| Compound | Space group | Theory | Result |
|---|---|---|---|
| ordered Hf0.125Zr0.875 | Immm, no. 71 | MACE-MPA-0 (machine-learned potential) | bulk modulus 103 GPa |
| MnPt3 | P6_3/mmc, no. 194 | r²SCAN | density of states within about 0.2 eV of the Fermi level 0.775 states/eV per atom; spin polarisation near the Fermi level 8.89 %; shear modulus (Hill average) 73.54 GPa; Young's modulus (Hill average) 198.5 GPa; elastic constant C11 343.3 GPa; elastic constant C12 167.1 GPa |